DFT results

| Compound | Symmetry | System | Theory | Remark | Result |
|---|---|---|---|---|---|
| zinc-blende InP | F-43m | Si on In's site next to interstitial H, charge 0, C3v symmetry, local vibrational mode: the 7th highest of 7, 2-fold degenerate, in a phonon gap | r²SCAN | - | fraction of the mode's kinetic energy localized on the defect's Si atom 0.24; fraction of the mode's kinetic energy on a P atom 2.31 Å from the defect's Si atom (largest fraction among 3 such atoms) 0.13; 2nd largest fractional contribution to the mode kinetic energy among the 3 P neighbours 2.31 Å away from the Si of the defect 0.13; kinetic energy fraction of the mode localised on the 3rd largest contributor of the 3 P neighbours at 2.31 Å from the defect Si 0.13; mode kinetic energy fraction on the larger contributor of 2 nearby In atoms 0.04; squared amplitude of the normalized mass-weighted eigenvector on a nearby In atom (smaller value of 2 such atoms) 0.04 |
| monoclinic HfO2 | P21/c | Y on Hf's site next to interstitial Cu, in its lowest form at each charge | HSE | the supercell may bias an open shell's anisotropy; not checked against measurements | variation in defect formation energy with Fermi level at the top of the valence band, charge state +1, isotropic volume change of -1.5% 249 meV; variation in defect formation energy with Fermi level at the top of the valence band, charge state +1, isotropic volume change of +1.5% -259 meV; formation energy at -2% (001) biaxial strain relative to the unstrained crystal, charge state +1, Fermi level at the valence band maximum 495 meV; formation energy at +2% (001) biaxial strain relative to the unstrained crystal, charge state +1, Fermi level at the valence band maximum -489 meV; formation energy relative to the unstrained crystal at -1% strain under [100] uniaxial stress, charge +1, Fermi energy at the valence band edge 106 meV; formation energy relative to the unstrained crystal at +1% strain under [100] uniaxial stress, charge +1, Fermi energy at the valence band edge -112 meV |
| otherwise chlorine-covered, 2×1-reconstructed (001) surface of silicon | - | reaction B(CH3)3(g) → B(CH3)2* + CH3* (dissociative adsorption) at the two atoms of one dimer (bare Si and bare Si), 2.36 nm² surface cell | rev-vdW-DF2//r2SCAN+rVV10 | r2SCAN+rVV10 missed its lab check on barriers | E_act (adsorbed reactants → TS) 0.08 eV; E(TS) − E(separated reactants) -0.32 eV; activation energy of the backward reaction 1.77 eV; overall barrier height, max(E_j − E_i) over all states i and later states j 0.08 eV |
| bilayer of a-Al2O3 on top of a-InGaZnO4 | - | Al atom (bonded to 5 O at 1.72 to 1.95 Å; 2.5 Å from the defect's centre; 3.3 Å into the amorphous Al2O3 from the interface) at an O vacancy with added S (charge +4; 5.3 Å into the amorphous Al2O3 from the interface) in a stack | HSE06 ΔSCF | atoms' shifts narrowly missed their lab check; one small model of the interface; includes a wider rearrangement of the stack; atoms move off their sites; the frozen core made Al's shifts 12% off in test molecules | ΔBE(Al 2p) vs. the interior mean of defect-free amorphous Al2O3 2.16 eV |
| tetragonal BaTiO3 | P4mm, #99 | silicon substitutional on oxygen, 1b site, 2 Ti neighbours, mean distance 2.05 Å, μ_i = μ_i(elemental phase) | r2SCAN with HSE06 band edges | the perfect host is probably unstable at 0 K; a lower state may be missing; an unsure finite-size correction; not checked against measurements | formation energy ΔE_f with the Fermi level at the center of the bandgap 1.49 eV; ground-state defect charge for E_F − E_V = E_g/2 6 e |
| a shorted capacitor of polar (Pca21) ZrO2 (001) between Ti-ended TiN(111) electrodes | - | 8 cation planes thick, rock-salt TiN strained to fit the film, abrupt single-domain model, polarization counted from cubic fluorite, with 1/2 O added and 1/2 H added for each outermost cation at its top interface, polarized toward the top interface, at the interface that the polarization points away from | r2SCAN+rVV10 | not checked against measurements | N_contacts/A for O(film)–Ti(electrode) 22.5 per nm²; shortest O(film)–Ti(electrode) distance 2.08 Å; ⟨d⟩ of O(film)–Ti(electrode) contacts 2.15 Å; N_contacts/A for Zr(film)–Ti(electrode) 26.3 per nm²; shortest Zr(film)–Ti(electrode) distance 2.92 Å; ⟨d⟩ of Zr(film)–Ti(electrode) contacts 3.46 Å |
| tetragonal P42/nmc ZrO2 co-doped with Al on 3.12% of cation sites and H on 1.56% of anion sites | - | σ = 0, single SQS configuration, Zr31AlO63H | r2SCAN+rVV10 | not checked against measurements | calculated electronic band gap (counting any defect levels) 4.5 eV |
| hydrogen-terminated germanium (111) with one Ge-H bond per top-layer atom | - | etch step (*Ge)SiBr3 + HCl(g) → *GeH + SiBr3Cl(g) (HCl breaking the last Si-Ge back bond), 1.25 nm² supercell | r2SCAN+rVV10 | - | ΔZPE‡ (relative to the adsorbed state) -0.06 eV; ΔE_ZPE of the transition state vs. separated reactants -0.04 eV; ΔE_ZPE of adsorption into the pre-reaction state 0.02 eV; ZPE contribution to the overall reaction energy (reactants and products both separated) 0.04 eV |
| α-cristobalite SiO2(101) with 4.9 single silanols per nm² | - | reaction La-O-H* + SiCl4 → La-O-SiCl3* + HCl (next cycle's ligand exchange; following O-H* + LaCp3 → O-La(C5H5)2* + CpH and then O-La(C5H5)2* + H2O → O-La(C5H5)(OH)* + CpH and then O-La(C5H5)(OH)* + H2O → O-La(OH)2* + CpH; the grafted La is bonded to two O and two OH of the surface), 1.63 nm² cell | transition-state theory on rev-vdW-DF2//r2SCAN+rVV10 | r2SCAN+rVV10 missed its lab check on barriers; a lower path may exist; the starting surface has a lower form | log10 of the rate constant of crossing the barrier from an intermediate in s⁻¹, 100 °C 7.2; log10 of the rate constant of crossing the barrier from an intermediate in s⁻¹, 200 °C 8.4; log10 of the rate constant of crossing the barrier from an intermediate in s⁻¹, 300 °C 9.2; log10 of the rate constant of crossing the barrier from an intermediate in s⁻¹, 400 °C 9.8 |
| m-ZrO2 | - | nitrogen substitutional on oxygen adjacent to an yttrium substitutional on zirconium, charge +3, spin 1/2, on the O site with 3 Zr at a mean 2.09 Å, about C1 symmetry, nucleus: Zr with 6 O at 2.07 to 2.20 Å and 1 N at 2.42 Å, 2.42 Å from the atom with the most spin | r2SCAN on HSE06 geometries | - | quadrupolar coupling constant of ⁹¹Zr -47.8 MHz; site spin magnetisation (Voronoi-cell integration) -0.004 electrons |
| As_Ga defect near the Al2O3-on-In0.5Ga0.5As(110) interface | - | 0.9 Å into the In0.5Ga0.5As from interface 2, the lower (110) face of In0.5Ga0.5As against Al2O3, at a site bonded to 3 As + 1 O, Fermi level at the VBM of In0.5Ga0.5As, against grey As and α-Ga | r²SCAN | one site in one model; not checked against measurements | defect formation energy in charge state 0 1.20 eV |
| amorphous InZnO_x (In/Zn = 5/1) | - | O atom (bonded to 4 In at 2.13 to 2.23 Å), melt-quench model no. 5, without defects | r²SCAN | such values missed their lab check; a learned potential made the glass | ¹⁷O quadrupolar coupling constant C_Q 2.08 MHz; EFG tensor asymmetry 0.55 |
| cyclic adsorbate cyclo[CH2CH2CH2CH2CH2CH2CH2CH] on a Rh(100) slab | - | - | rev-vdW-DF2 | - | Bader net charge Q_ads -0.05 e; ΔΦ_ads at an area of 1.16 nm² per adsorbate -0.85 eV; largest harmonic frequency of the adsorbed species 2963 cm^-1 |
| AlHCl2* → AlHCl* + Cl*, Al/Cu-terminated η2-CuAl(001), axes b < c < a | - | - | harmonic transition-state theory on optB88-vdW//rev-vdW-DF2 | the same calculation in rev-vdW-DF2 missed its lab check on barriers | log10 of the rate constant of the forward reaction in s⁻¹ at 200 °C 9.3; log10 of the rate constant of the forward reaction in s⁻¹ at 300 °C 10.0; log10 of the rate constant of the forward reaction in s⁻¹ at 400 °C 10.5; lg(k_rev/s⁻¹) at 300 °C, site-normalised, unit coverages 9.5; log10 of the reactive sticking coefficient at 300 °C 0.0 |
| single Ir impurity atom in H-free SiOC glass with 9% C | - | q = -1, E_F = E_g/2 above the VBM, average of the lowest-energy sites of all cells | PBEsol on r2SCAN geometries | not checked against measurements; the glass is a bond-switching model; the glass settled further in some cells; this method may prefer other sites | heat of solution relative to bulk Ir 3.98 eV; formation energy with μ_Ir set to the energy of an isolated Ir atom -4.39 eV |
| TiO2 (amorphous) | - | one N2 molecule, most stable location in one simulation box, center-to-nearest-atom distance in undisturbed glass: 2.51 Å, shortest contact: N···O 2.66 Å | r2SCAN on r2SCAN+rVV10 geometries | not checked against measurements; a learned potential made the glass | insertion energy (from the gas phase, negative when bound) 0.68 eV |
| isolated Zr adatom on Al(111) at an A step (square microfacet) | - | - | transition-state theory on PBEsol with r2SCAN+rVV10's prefactor | the same calculation in r2SCAN+rVV10 missed its lab check on barriers; the adatom is metastable, as it's lower once it enters or rearranges the surface | step-down hop rate per path at 25 °C 4.4e-11 s⁻¹; step-down hop rate per path at 100 °C 1.6e-06 s⁻¹; step-down hop rate per path at 250 °C 0.24 s⁻¹; step-down hop rate per path at 400 °C 180 s⁻¹ |
| the reaction RuCp2* → Ru(cyclo[CCHCHCHCH])(Cp)* + H* on Ru(10-15) precovered with 8.9 O per nm² | - | 1.69 nm² cell | harmonic transition-state theory on optB88-vdW//rev-vdW-DF2 | the same calculation in rev-vdW-DF2 missed its lab check on clean surfaces' barriers; the layer rearranges into a higher form than its reference, and a lower one may exist; an adsorbate's ring lies on the surface, and has nearly left its metal; the layer has a lower arrangement that the search missed; the search may have missed a lower arrangement of the layer; may be too fast, as any rise to the separated fragments isn't counted | log10 of the rate constant of the forward reaction in s⁻¹ at 200 °C 6.1; log10 of the rate constant of the forward reaction in s⁻¹ at 300 °C 7.5; log10 of the rate constant of the forward reaction in s⁻¹ at 400 °C 8.5 |
| substitutional Cl on the O site in amorphous In-Zn-O (In:Zn = 2:1) | - | O site originally coordinated by two Zn at 1.96 and 2.04 Å and two In at 2.13 and 2.20 Å | HISS | a learned potential made the glass; not checked against measurements; one site in one model | Fermi level, counted upwards from the conduction band minimum, at which the ion takes two electrons and parts into a neutral O vacancy and a distant ion (charge +1) 0.65 eV |
| AlN | - | zirconium substitutional on aluminum adjacent to interstitial nitrogen, charge -2, Cs symmetry, local vibrational mode: the highest of 3 | r²SCAN | - | fractional contribution to the kinetic energy of the mode from one nitrogen atom located 2.28 Å from the defect nitrogen 0.75; fraction of the mode's kinetic energy on a nearby Al atom 0.12; fraction of the mode's kinetic energy localized on the defect's N atom 0.10 |
| V_O–N complex near the a-La2O3/a-SiO2 interface | - | in the amorphous La2O3, 1.8 Å away from interface 1 | r²SCAN | one site in one model; the passivant doesn't stay bonded at the defect; the defect moves or rebonds away from this site; includes a wider rearrangement of the stack; an unsure charge correction; its depth differs with its charge; the same calculation in HSE06 missed its lab check | ε(+5/+4) − E_VBM, a-La2O3 0.94 eV |
| amorphous InGaZnO4 with 6.9 OH per nm² | - | band of the umbrella of CH3 bonded to C (3 modes per cell) at the reacting site before the step O-H* + O-SiH2(NHtBu)* → (O)2SiH2* + tBuNH2 (earlier: SiH2(NHtBu)2 binds at O-H and loses NHtBu as tBuNH2), 1.2 nm² cell | rev-vdW-DF2 | not checked against measurements; one small patch, and a learned potential made the glass | IR intensity per cell with the field normal to the surface 11 km/mol |
| amorphous In-Ga-Zn oxide (In:Ga:Zn = 1:4:1) | - | Ga atom (bonded to 5 O; 3.20 Å from the defect) at an O vacancy (charge 0; the missing O was bonded to 3 In and 1 Ga; nearest metals Ga at 1.6 Å, In at 1.8 Å, In at 2.6 Å, In at 2.7 Å and Ga at 3.2 Å) | r²SCAN | not checked against measurements; a learned potential made the glass; with the core hole its sign may differ | initial-state Ga 1s core-level shift (CLS) from the mean Ga binding energy in the defect-free film 0.46 eV; initial-state chemical shift of the Ga 1s XPS binding energy from the same atom's defect-free value 0.12 eV |
| Pb-substituted GaAs (F-43m, Ga-site dopant fraction 6.25%, dopant concentration 1.4×10²¹ cm⁻³) | - | neutral dopants on a regular lattice, r2SCAN cell of the dopant-free crystal, SOC off | r²SCAN | not checked against measurements; its carriers are neither clearly free nor bound | magnetic moment per impurity atom 0.67 μ_B; μ(Pb) 0.09 μ_B; contribution of Pb's neighbours to the magnetic moment 0.25 μ_B |
| Zr(NMe2)4 adsorbed on hydroxylated wurtzite ZnO(0001), with 5.6 bridging OH per nm² | - | coverage 0.92 per nm², intact | rev-vdW-DF2//r2SCAN+rVV10 | not checked against measurements; the slab has an unscreened polarization field; a bond of the surface opens | adsorption energy E_ads (negative = exothermic) -2.70 eV |
| Ir(acac)(CO)2 coadsorbed with preadsorbed Al (4.4 per nm²) on Ir(211) | - | 1.82 nm² cell, acac: acetylacetonate | RPBE//rev-vdW-DF2 | the same calculation in rev-vdW-DF2 missed its lab check on clean surfaces; an adsorbed state may be short-lived | E_ads (negative if bound) -1.77 eV; adsorption energy relative to that on the clean surface (positive = destabilized) 0.21 eV |
| ZrSi2 | Cmcm, #63 | bismuth substitutional on silicon, most stable of the symmetry-inequivalent sites, chemical-potential limits from the pure elements or the onset of spontaneous vacancies, other compounds neglected | PBEsol on r2SCAN geometries | not checked against measurements | Bi impurity formation energy in the Zr-rich limit, referenced to bulk Bi 0.77 eV; Bi impurity formation energy in the Si-rich limit, referenced to bulk Bi 1.90 eV |
| bixbyite In2O3 | Ia-3 | Mg on In's site next to interstitial F, charge -1, spin 1/2, on the In site with 6 O at a mean 2.18 Å, about C1 symmetry, nucleus: In with 5 O at 2.12 to 2.20 Å and 1 F at 2.13 Å, 3.11 Å from the atom with the most spin | PBEsol on HSE06 geometries | a lower, rearranged state exists | ¹¹⁵In nuclear quadrupole coupling constant 223 MHz; site spin magnetisation (Voronoi-cell integration) -0.001 electrons |
| aqueous cleavage of the Si-O bond of Si(C(CH3)3)(CH3)2-OSiH3 (a cluster model of a silylated oxide or low-k film) by OH⁻ | - | associative pathway, 3 additional explicit waters, etchant concentration 1 mol/L | LC-ωPBE-D3(BJ)/SMD//B3LYP-D4 | this method missed its lab check | Gibbs energy change ΔG for forming the prereaction complex from the separated reactants at 25 °C 35.3 kJ/mol; G(TS1) − G(separated reactants) for Si–O formation at 25 °C 97.9 kJ/mol; free energy of the adduct intermediate relative to the isolated reactants at 25 °C 90.4 kJ/mol; ΔG‡(TS2) with respect to the separated reactants for Si–O bond scission at 25 °C 100.5 kJ/mol; G(product complex) − G(separated reactants) at 25 °C 10.7 kJ/mol |
| amorphous GaZnO_x (Ga/Zn = 5/1) | - | O atom (neighbours Ga at 1.85 Å (which has 4 O), Ga at 1.86 Å (4 O), Ga at 2.04 Å (5 O)), quenched structure 7, no defects, broadening of 1 eV, energy axis shifted so the ZnO peak matches experiment | r2SCAN with half a core hole | such values missed their lab check; a learned potential made the glass | rising-edge energy at 0.25 Mb in the O K-edge absorption spectrum 532.77 eV; O K-edge XAS intensity-weighted average energy (IWAE, 528–548 eV) 539.33 eV; oxygen K-edge absorption peak energy (1st of 3 peaks) 534.7 eV; photon energy of O K-edge absorption peak 2 of 3 538.3 eV; O K-edge XANES peak position (peak 3 of 3) 544.8 eV |
| sapphire (Al2O3) | - | magnesium substitutional on aluminum, M_tot = 2 μ_B at q = +1, M_tot = 1 μ_B at q = 0 | DD-r2SCAN | from an extrapolated curve; such barriers missed their lab check, and real ones can be far lower | classical barrier for hole capture at charge state 0 (configuration-coordinate diagram) 0.02 eV; hole capture barrier from Marcus theory (initial charge state 0) 0.03 eV |
| near-interface V_Al in a pseudomorphic Al0.25Ga0.75N/GaN(0001) heterostructure | - | 1.0 Å into the Al0.25Ga0.75N from interface 2, the N-face (000-1) of GaN against Al0.25Ga0.75N, site bonded to 4 N | HISS | one site in one model; a broken-symmetry spin state; the same calculation in HSE06 missed its lab check | effective U for charge state 0 0.19 eV |